First-principles data

ScZnSn in Pnma, (001) surface, 12.3 Å film by r2SCAN → D(E) averaged from about 0.2 eV below to about 0.2 eV above E<sub>F</sub> 0.505 states/eV per atom
TcRb<sub>2</sub>Cl<sub>2</sub>I<sub>4</sub> in C2/m, no. 12, (110)-oriented surface, t<sub>film</sub> = 18.3 Å by r2SCAN → D(E) averaged from about 0.2 eV below to about 0.2 eV above E<sub>F</sub> 1.421 states/eV per atom
Y<sub>2</sub>La<sub>3</sub>Mg in P4/mmm, no. 123, (110)-oriented surface, t<sub>film</sub> = 10.3 Å by PBEsol → D(E) averaged from about 0.2 eV below to about 0.2 eV above E<sub>F</sub> 1.612 states/eV per atom
Ni2CuAl3 in P4/mmm by HSE06 → D(E) averaged from about 0.2 eV below to about 0.2 eV above E<sub>F</sub> 0.238 states/eV per atom
Cu<sub>2</sub>Ag<sub>7</sub> in P-3m1, no. 164, (10-10)-oriented surface, t<sub>film</sub> = 9.8 Å by PBEsol → D(E) averaged from about 0.2 eV below to about 0.2 eV above E<sub>F</sub> 0.266 states/eV per atom
BiIn, (010) film, approximately 8 Å thick, indexed in the ordered unit cell, with Al on the outermost In sites by TASK (remark: doubtful: the run may have ended in a false, metastable or unconverged electronic or spin state) → D(E) averaged from about 0.2 eV below to about 0.2 eV above E<sub>F</sub> 0.475 states/eV per atom
In<sub>3</sub>ZnSr<sub>4</sub> in P4/mmm, no. 123 by PBEsol → D(E) averaged from about 0.2 eV below to about 0.2 eV above E<sub>F</sub> 0.661 states/eV per atom
BaCaNi4Ge2 in P-6m2, (11-20) surface, 6.1 Å film by r2SCAN (remark: doubtful) → D(E) averaged from about 0.2 eV below to about 0.2 eV above E<sub>F</sub> 0.637 states/eV per atom